DFT results

[PBEsol] (100) Sc2Ti2Sn2O surface (space group I4/mmm), 4.1 Å thick film: N(E) within ~0.2 eV of EF = 1.194 states/eV per atom
[r²SCAN] Pd4Ga3Ge (space group R3), point defect B_i⁰, 32-atom supercell: largest atomic shift in the host crystal = 0.301 angstrom
[r²SCAN] CsAlTe2 (space group C2/c): mean separation ⟨d⟩ between cesium and its 8 closest neighbors = 4.067 angstrom
[LDA] (100) VNi3 surface (space group Pmmn), 8.1 Å thick film: N(E) within ~0.2 eV of EF = 0.923 states/eV per atom
[PBEsol] (010) Co4PdNi3 surface (space group C2/m), 6.3 Å thick film: calculated bandgap energy = 0.00 eV
[PBEsol] ordered Ge0.2Si0.8O2 (space group F222), point defect Ge_Si⁰, 30-atom supercell (remark: doubtful: it relaxed to a cell whose proportions differ from the given one's by over 8%): calculated max. energy gap near EF = 4.610 eV, calculated HOMO-LUMO energy gap ΔEHL = 4.610 eV
[r²SCAN] delafossite AgAlO2 (space group R-3m), point defect Pt_Ag, 1 of 7 replaced: energy of substitution = 0.78 eV
[HISS] Sb3AsS6 (space group Pmc21): calculated bandgap energy = 1.67 eV